DFT results

[DFT (r2SCAN)] Fe3Al(100) surface [#139], 8.0 Å thick: density of states within about 0.2 eV of the Fermi level = 0.579 states/eV per atom, spin polarisation near the Fermi level = -38.07 %, largest spin moment on one atom = 2.847 μB
[DFT-PBEsol] Sc2SbTe(110) surface [#123], 5.8 Å thick (remark: doubtful): work function = 3.90 eV
[hybrid DFT (HSE06)] Ga3AlAs4 [P3m1], Te substituting for As (site 6 of 8), 1 in 24: theoretical widest gap near the Fermi level = 1.161 eV, theoretical gap between filled and empty levels = 0.000 eV; vs measured: Ga0.75Al0.25As (alloy, F-43m): band gap = 1.81 eV (film, 300 K, direct, reflectivity)
[r2SCAN+rVV10] Ti6Ni7 [#166]: volume = 12.9 Å³ per atom
[DFT (LDA)] Sc2RuIr(110) surface [#225], 9.0 Å thick: work function = 4.40 eV
[DFT-PBEsol] Hf2VZn(110) surface [#123], 20.8 Å thick (remark: doubtful): surface energy = 1.97 J/m²
[DFT (r2SCAN)] Ag7Al [#139]: density of states within about 0.2 eV of the Fermi level = 0.260 states/eV per atom
[v2-sregTM] MgSc2O [#160]: density of states within about 0.2 eV of the Fermi level = 0.779 states/eV per atom, mean Fermi velocity = 2.714 10⁵ m/s